RPBE predicts that B2 IrAl in Pm-3m (remark: not checked against measurements) has a ρ₀ × λ, isotropic constant electron mean free path of 22.9 ×10⁻¹⁶ Ω m².
HSE06 + transition-state theory with a kT/h prefactor gives oxygen vacancy (V_O) in the vicinity of the Al2O3/Al0.25Ga0.75N(0001) interface (4.8 Å into the amorphous Al2O3 from interface 1, the Ga face, (0001), of Al0.25Ga0.75N against Al2O3, total charge +1, reaction: H in the O vacancy → the vacancy + H on a nearby anion) (remark: one path at one site in one model; not checked against measurements) a log10 of the ZPE-corrected forward rate constant in s⁻¹ at 125 °C of -16.4, a log10 of the ZPE-corrected forward rate constant in s⁻¹ at 400 °C of -4.2, a log10 k_r (s⁻¹, ZPE-corrected, T = 125 °C) of 5.6 and a log10 k_r (s⁻¹, ZPE-corrected, T = 400 °C) of 8.8.
HISS gives oxygen vacancy near the a-HfO2/a-InGa3Zn2O8 interface (distance to interface 1 = 0.2 Å, in a-HfO2, neighbors 2 × Hf, 1 × In, E_F − E_VBM(a-InGa3Zn2O8) = 0, μ from the O2 molecule) (remark: one site in one model; not checked against measurements) a ΔH_f (q = 0) of 4.37 eV.
r²SCAN + Landauer transport gives the bcc W(110) / 6 atomic planes of Ta-terminated anti-CdI2-type Ta2N(0001) / bcc W(110) junction (from bottom to top, 9:8:9 cell coincidence, strain no more than 2.1%, close-packed rows aligned) (remark: this method missed its lab check on sharp joins of pure metals; an idealized interface) a Sharvin-corrected specific resistance of 2.38 fΩ m², a mean reflection coefficient for electrons of 65.5 % and a specific Landauer conductance (per unit area) of 0.2747 ×10¹⁵ S/m².
ωB97X-D3(BJ) predicts that the transition state of the gas-phase reaction Hf(CH3)2Cp2 + HOSiH2OSiH2OH → Hf(OSiH2OSiH2OH)(CH3)Cp2 + CH4 (singlet path; second reactant: a molecular model of a pair of neighbouring silanols; surface modeled: silica) has a length of the breaking Hf–C bond of 2.52 Å, a MBO of the breaking Hf–C bond of 0.71, a length of the breaking H–O bond of 1.07 Å, a MBO of the breaking H–O bond of 0.57, a forming Hf–O bond length of 2.29 Å and a Mayer bond order of the forming Hf-O bond of 0.40.
r²SCAN-D4//ωB97X-D3(BJ) gives the gas-phase dissociative ionization e⁻ + CClBrI → CClBr + I⁺ + 2 e⁻ (remark: not checked against measurements) a thermodynamic threshold energy at 0 K of 12.22 eV.
r²SCAN+rVV10 gives SiH2(NMe2)2 adsorbed on Ru(0001), with a quarter layer of O in hcp hollows (2×2) (non-dissociative adsorption, θ = 0.99 nm⁻²) (remark: at best metastable, as a reacted form is lower in r2SCAN+rVV10; a bond of the surface opens) a maximum adsorption-induced C–N bond length change of 0.027 Å.
DFT-r2SCAN predicts that lanthanum diffusion by exchange with a vacancy in Rh in Fm-3m (Rh-site substitutional–vacancy pair, vacancy also on the Rh site) (remark: not checked against measurements) has a 3D migration barrier of 2.05 eV, a highest saddle-point energy for solute jumps, relative to the most stable solute–vacancy pair of 2.05 eV and a solute–vacancy binding energy (positive = attractive) of 1.19 eV.
B2GP-PLYP-D3(BJ)//ωB97X-D3(BJ) gives ion-pair production in the gas phase (e + LaOBr → LaO⁺ + Br⁻ + e) (remark: not checked against measurements) a thermodynamic threshold energy at 0 K of 6.42 eV.
rev-vdW-DF2 on r²SCAN+rVV10 geometries gives the reaction Si-O + NH3 → Si-NH2 + H-O of one molecule with one Si-O bond in amorphous SiOCN with 11% H (modelled as Si40O40N18C10H14) (at one 1.62 Å bond picked as typical, with the attacked Si bonded to 3 O and 1 N, and the leaving O to 2 Si at an angle of 120° to the bond) (remark: barely checked against measurements; the glass is a bond-switching model; probably about 0.2 eV too low, to judge by coupled cluster on molecules; the attacked bond doesn't fully break) an E_TS (vs. free gas + empty glass) of 2.42 eV and a reaction barrier measured from the molecule's most stable state beside the bond of 3.03 eV.
transition-state theory on r²SCAN+rVV10 (no better than guessing on published processes) predicts that the initial uptake of bis(ethylcyclopentadienyl)ruthenium after the inhibitor (dimethylamino)trimethylsilane (100 Pa; a layer with a one-molecule gap in each cell wherever it stays, which leaves SiOCH with none) on TiN(111), with a full layer of O in the places of the next N, and H on one O in three versus methylated amorphous SiO2 (a model of SiOCH), with 2.8 Si-CH3 and 1.4 OH per nm² (precursor pressure at the surface 10 Pa) (remark: this method missed its lab check on sticking probabilities; first steps on ideal surfaces, not a film's selectivity; one patch of a glass that a learned potential made; the limits are for a further step that takes 1 s or no time; the slab may have a lower form; this approach missed its lab check on selectivity; uptake on SiOCH may be too high; uptake on oxidised TiN is rough) has a lower bound on log10 of the oxidized TiN:SiOCH uptake-rate ratio at 150 °C of 2.2 and an upper estimate of the log10 relative uptake rate, surface-oxidized TiN versus SiOCH, at 150 °C of 22.8.
DFT-r2SCAN gives an O atom (bonded to 2 In, 1 Ga and 1 Zn; 3.53 Å from the defect) at an O vacancy (charge 0; the missing O was bonded to 1 In, 1 Ga and 1 Zn; nearest metals Zn at 1.7 Å, In at 1.8 Å, Ga at 2.4 Å, Zn at 2.9 Å and In at 3.2 Å) in amorphous indium gallium zinc oxide with an atomic ratio of In:Ga:Zn = 2:1:2 (remark: not checked against measurements; a learned potential made the glass; with the core hole its sign may differ) an initial-state O 1s core-level binding energy shift relative to the O average in the defect-free film of -0.18 eV and an initial-state chemical shift of the O 1s XPS binding energy from the same atom's defect-free value of -0.11 eV.
DFT-r2SCAN gives an O atom (bonded to 4 Zn; 2.67 Å from the defect) at an O vacancy (charge +2; the missing O was bonded to 1 Ga and 3 Zn; nearest metals Zn at 1.8 Å, Zn at 2.3 Å, Zn at 2.3 Å, Ga at 2.3 Å and Ga at 3.2 Å) in amorphous indium gallium zinc oxide with an atomic ratio of In:Ga:Zn = 1:1:4 (remark: not checked against measurements; a learned potential made the glass; includes a lasting rearrangement of the glass; without the cell's charged background, about 0.2 eV higher per unit of positive charge; with the core hole its sign may differ) an initial-state O 1s core-level binding energy shift relative to the O average in the defect-free film of 0.43 eV and an initial-state chemical shift of the O 1s XPS binding energy from the same atom's defect-free value of 0.13 eV.
scalar-relativistic MP2 gives an isolated pair of neutral S and Os atoms (lowest electronic state found, relative to the separate atoms) (remark: not checked against measurements) an interaction energy at a separation of 0.4 Å of 3312.8 eV, an interaction energy at a separation of 0.45 Å of 2338.1 eV, an interaction energy at a separation of 0.5 Å of 1679.9 eV, an interaction energy at a separation of 0.6 Å of 925.0 eV, an interaction energy at a separation of 0.7 Å of 545.7 eV and an interaction energy at a separation of 0.8 Å of 330.9 eV.
r²SCAN with semicore states predicts that an O atom (bonded to 1 In and 2 Zn at 1.92 to 2.05 Å) in amorphous indium gallium zinc oxide with an atomic ratio of In:Ga:Zn = 3:1:2 (defect-free quenched configuration #1) (remark: such values missed their lab check; a learned potential made the glass) has a ¹⁷O quadrupolar coupling constant C_Q of 4.55 MHz.
r²SCAN+rVV10 gives polar orthorhombic (Pca21) HfO2 ((101) film at +1% biaxial strain, lowest unconstrained path found for polarization reversal in 32 formula units) an average volume per cation in the transition-state structure of 33.36 Å^3 and a calculated energy gap (at the transition state) of 4.97 eV.